First-principles data

LaInS2 (R-3m, no. 166) / DFT-HSE06 / calculated smallest direct gap: 2.702 eV
C8H9NO (P-1, no. 2) / SCC-DFTB+LJ (tight binding) / calculated smallest direct gap: 4.122 eV